DFT results

Calculations on Y7ZrW4N16 [Pm] with DFT-r2SCAN yield a formation energy per atom of -1.45 eV atom⁻¹.